Calculated properties

Formula & Symmetry & Functional & 6d-projected electron count per Th site in the occupied bands & Occupied Th 6d band center relative to the Fermi level [eV] & 5f-projected electron count per Th site in the occupied bands & Occupied Th 5f band center relative to the Fermi level [eV] & 5d-projected electron count per Re site in the occupied bands & Occupied Re 5d band center relative to the Fermi level [eV] \\
\hline
ThRe4Si2 & Pnnm & r2SCAN meta-GGA & 2.9 & -3.04 & 0.6 & -1.86 & 6.0 & -3.01 \\